First-principles data

ordered WTa0.5Nb0.5C2 (space group Pmmm, orthorhombic)
functional: PBEsol
average DOS within approximately ±0.2 eV of the Fermi level: 0.406 states/eV per atom
Voigt–Reuss–Hill shear modulus: 214.7 GPa
VRH-averaged elastic modulus E: 537.2 GPa
Poisson's ratio (Voigt–Reuss–Hill average): 0.251
aggregate compressional wave velocity VP: 6.913 km/s
aggregate shear-wave velocity VS: 3.985 km/s